Crystal & Symmetry & Case & Theory & Remark & Result \\
\hline
HfRh4In2Si & P4/mmm & -2% biaxial strain parallel to (001) & HSE06 & doubtful & total energy per atom referenced to zero strain 11.61 meV/atom \\
rutile SnO2 & P42/mnm & +0.8% uniaxial strain along [110] & rVV10 & - & total energy per atom referenced to zero strain 0.715 meV/atom; σ (uniaxial, tension positive) 2.436 GPa \\
Sn6S5 & C2/m & -0.8% strain applied along the [001] axis & CHGNet 0.3.0 (machine-learned potential) & doubtful: it relaxed to a cell whose proportions differ from the given one's by over 8% & total energy per atom referenced to zero strain 0.020 meV/atom; σ (uniaxial, tension positive) -0.031 GPa \\
MgAl2O4 spinel & Fd-3m & +0.75% uniaxial strain along [111] & rigid-ion Morse (force field) & - & total energy per atom referenced to zero strain 0.501 meV/atom; σ (uniaxial, tension positive) 2.292 GPa \\
In6AlSb7 & R3m & -2% strain applied along the [0001] axis & PBEsol & - & total energy per atom referenced to zero strain 2.967 meV/atom; σ (uniaxial, tension positive) -1.385 GPa \\
AuCoO2 & P63/mmc & -0.75% strain applied along the [0001] axis & MS-PBEl & - & total energy per atom referenced to zero strain 0.697 meV/atom; σ (uniaxial, tension positive) -2.641 GPa \\
BaZnO2 & P3121 & +2% strain applied along the [0001] axis & rigid-ion Morse (force field) & - & total energy per atom referenced to zero strain 1.280 meV/atom; σ (uniaxial, tension positive) 1.194 GPa \\
Sc5Co4Pd & P4/mmm & -3% biaxial strain parallel to (001), zero out-of-plane strain & MACE-MPA-0 (machine-learned potential) & - & total energy per atom referenced to zero strain 26.61 meV/atom; mean biaxial stress (tension positive) -9.639 GPa \\
D019 Fe3Ge & P63/mmc & -3.6% biaxial strain in the (0001) plane, other dimensions held & SevenNet-0 (machine-learned potential) & - & total energy per atom referenced to zero strain 34.30 meV/atom; mean biaxial stress (tension positive) -13.89 GPa \\
In4P2BiSb & Pmm2 & -1% uniaxial strain along [100] & PBEsol & doubtful: the k-mesh, or the interpolation on it, may be too coarse & total energy per atom referenced to zero strain 0.768 meV/atom; σ (uniaxial, tension positive) -0.648 GPa \\
NiAs-type AuSn & - & +1.5% strain along the [0001] axis, no transverse cell relaxation & LAK & doubtful & total energy per atom referenced to zero strain 1.650 meV/atom \\
HfFeAl5 & P4/mmm & -3.6% biaxial strain parallel to (110) & r²SCAN & doubtful & total energy per atom referenced to zero strain 34.48 meV/atom \\
Nb5Ir7 & Pmm2 & +1.2% strain applied along the [010] axis & CHGNet 0.3.0 (machine-learned potential) & - & total energy per atom referenced to zero strain 0.673 meV/atom; σ (uniaxial, tension positive) 0.963 GPa \\
Bi2Ir2O7 & Fd-3m & +1.5% biaxial strain parallel to (111) & PET-OMAD-S (machine-learned potential) & - & total energy per atom referenced to zero strain 5.648 meV/atom; mean biaxial stress (tension positive) 4.781 GPa \\
Ga8P4As3Sb & P3m1 & +1% strain applied along the [11-20] axis & PBEsol & - & total energy per atom referenced to zero strain 0.732 meV/atom; σ (uniaxial, tension positive) 1.150 GPa \\
Pb4Ge3Sn & Cmm2 & +3% biaxial strain in the (100) plane & r²SCAN & doubtful & total energy per atom referenced to zero strain 8.881 meV/atom \\